* Pt6FeMn [P4/mmm]: MACE-MPA-0 (machine-learned potential) formation energy -0.3 eV atom⁻¹